Simulation summary

rVV10 predicts that As1 Ge1 Se1 in Pnna (uniaxial strain ε = +2.25% along [010]) has a frequency of the lowest Γ-point optical mode (negative values denote imaginary frequencies) of 22.25 cm-1.

DFT-HSE06 predicts that LaAlSi2 in P-3m1 has a frequency of the lowest Γ-point optical mode (negative values denote imaginary frequencies) of 83.58 cm-1.

PET-MAD-S 1.6+D3(BJ) (machine-learned potential) gives As2 Cd1 Li2 Mg1 in P-4m2 a frequency of the lowest Γ-point optical mode (negative values denote imaginary frequencies) of 91.88 cm-1, a κl,avg (300 K) of 4.755 W/(m K), a 300 K lattice thermal conductivity (LTC) transverse to the c axis of 5.353 W/(m K), a lattice contribution to the c-axis thermal conductivity at room temperature of 3.559 W/(m K) and a mean κ_lat of the monoisotopic crystal at room temperature of 4.861 W/(m K).

PET-OMat-S (machine-learned potential) predicts that Mg1 Se4 Zn3 in Pmm2 has a frequency of the lowest Γ-point optical mode (negative values denote imaginary frequencies) of 57.68 cm-1, a κl,avg (300 K) of 10.53 W/(m K) and a mean κ_lat of the monoisotopic crystal at room temperature of 10.97 W/(m K).

PET-OMAD-S (machine-learned potential) gives SnPtGe in F-43m a frequency of the lowest Γ-point optical mode (negative values denote imaginary frequencies) of 130.4 cm-1.

PET-OMat-S (machine-learned potential) predicts that TaCu2Al in Fm-3m has a frequency of the lowest Γ-point optical mode (negative values denote imaginary frequencies) of 151.1 cm-1.

DFT-PBEsol predicts that Cu1 Ru2 W1 in Pmmm has a frequency of the lowest Γ-point optical mode (negative values denote imaginary frequencies) of 70.86 cm-1, a phonon resistivity ρph perpendicular to c at room temperature of 15.08 micro-ohm cm, a c-axis resistivity due to electron-phonon scattering at room temperature of 43.48 micro-ohm cm, a λ of 0.280 and an electron MFP at room temperature of 8.172 nm.

DFT-r2SCAN predicts that In2 Pd1 in R-3m has a frequency of the lowest Γ-point optical mode (negative values denote imaginary frequencies) of 65.56 cm-1.

DFT-r2SCAN predicts that Ge1 Si1 in P-6m2 has a frequency of the lowest Γ-point optical mode (negative values denote imaginary frequencies) of 66.89 cm-1.

HISS gives C2 Ge1 Sn1 Ta2 in I-4m2 a frequency of the lowest Γ-point optical mode (negative values denote imaginary frequencies) of -94.00 cm-1.

vdW-DF2 gives La1 Mg2 Zn2 in I4/mmm ((110) in-plane biaxial strain of -3%) (remark: doubtful: the differences between the cells may be largely numerical noise or rounding) a frequency of the lowest Γ-point optical mode (negative values denote imaginary frequencies) of 96.22 cm-1.

DFT-r2SCAN predicts that Al1 B4 N5 in Imm2 ((001) in-plane biaxial strain of -1%) has a frequency of the lowest Γ-point optical mode (negative values denote imaginary frequencies) of 303.0 cm-1, a κl,avg (300 K) of 211.1 W/(m K) and a mean κ_lat of the monoisotopic crystal at room temperature of 243.0 W/(m K).

DFT-PBEsol gives Al2 N1 P1 in Pmc2₁ a frequency of the lowest Γ-point optical mode (negative values denote imaginary frequencies) of 130.2 cm-1.

DFT-PBEsol predicts that Mg1 S2 Te4 Zn5 in P3m1 (at p = 6 GPa) has a frequency of the lowest Γ-point optical mode (negative values denote imaginary frequencies) of 16.64 cm-1.

DFT-PBEsol gives Hf1 N3 Ru1 Zr1 in P3m1 a frequency of the lowest Γ-point optical mode (negative values denote imaginary frequencies) of 114.8 cm-1.

DFT (LDA) gives In1 La1 S2 in R-3m a frequency of the lowest Γ-point optical mode (negative values denote imaginary frequencies) of 50.16 cm-1.

MACE-MPA-0 (machine-learned potential) gives Fe4 Pt5 in I4/mmm a frequency of the lowest Γ-point optical mode (negative values denote imaginary frequencies) of 66.80 cm-1.

DFT-PBEsol gives Nb2 Pt1 in I4/mcm (at p = 12 GPa) a frequency of the lowest Γ-point optical mode (negative values denote imaginary frequencies) of 88.45 cm-1.

PET-OMAD-S (machine-learned potential) predicts that Ba1 In1 P1 in P3m1 has a frequency of the lowest Γ-point optical mode (negative values denote imaginary frequencies) of 92.33 cm-1.

DFT-PBEsol gives Pb4 S1 Se2 Te1 in P4/mmm a frequency of the lowest Γ-point optical mode (negative values denote imaginary frequencies) of -42.98 cm-1.

MACE-MPA-0 (machine-learned potential) gives Ag1 Ti2 in I4/mmm (uniaxial strain ε = +1% along [100]) a frequency of the lowest Γ-point optical mode (negative values denote imaginary frequencies) of 113.5 cm-1.

DFT-HSE06 predicts that Ga3 Ir1 La1 in I4mm has a frequency of the lowest Γ-point optical mode (negative values denote imaginary frequencies) of 63.72 cm-1.

DFT-r2SCAN predicts that Al1 Mn1 Si1 in I4/mmm (fixed MnGaSi cell) has a frequency of the lowest Γ-point optical mode (negative values denote imaginary frequencies) of 131.9 cm-1.

r2SCAN+D3(BJ) gives Ge2 S3 Se3 Sn1 in P3m1 a frequency of the lowest Γ-point optical mode (negative values denote imaginary frequencies) of 20.87 cm-1.

PET-MAD-S 1.6 (machine-learned potential) gives Hf1 O3 Ra1 in Pm-3m a frequency of the lowest Γ-point optical mode (negative values denote imaginary frequencies) of 105.4 cm-1.

r2SCAN+D3(BJ) gives F2 O6 P2 Te1 in P-3 ((0001) in-plane biaxial strain of -1%) a frequency of the lowest Γ-point optical mode (negative values denote imaginary frequencies) of -47.25 cm-1.

DFT-PBEsol gives Mn2 Nb1 Ta1 in P4/mmm (fixed HfNbMn₂ cell) a frequency of the lowest Γ-point optical mode (negative values denote imaginary frequencies) of 102.2 cm-1.

PET-OMAD-S (machine-learned potential) predicts that As5 Ga3 In4 P2 in R3m has a frequency of the lowest Γ-point optical mode (negative values denote imaginary frequencies) of 26.69 cm-1, a κl,avg (300 K) of 11.04 W/(m K), a 300 K lattice thermal conductivity (LTC) transverse to the c axis of 11.80 W/(m K), a lattice contribution to the c-axis thermal conductivity at room temperature of 9.502 W/(m K) and a mean κ_lat of the monoisotopic crystal at room temperature of 11.09 W/(m K).

DFT-PBEsol predicts that WAgNi4 in F-43m has a frequency of the lowest Γ-point optical mode (negative values denote imaginary frequencies) of 74.23 cm-1, a λ of 0.500 and an electron MFP at room temperature of 4.031 nm.

PET-OMat-S (machine-learned potential) predicts that Cu4 Rh1 Ta1 in F-43m has a frequency of the lowest Γ-point optical mode (negative values denote imaginary frequencies) of 99.78 cm-1.

DFT-r2SCAN predicts that B4 Cr1 in Immm ((001) in-plane biaxial strain of -1.6%) has a frequency of the lowest Γ-point optical mode (negative values denote imaginary frequencies) of 423.8 cm-1.

DFT-r2SCAN predicts that CaNi3Al2 in P6/mmm (at 8 GPa) has a frequency of the lowest Γ-point optical mode (negative values denote imaginary frequencies) of 32.51 cm-1.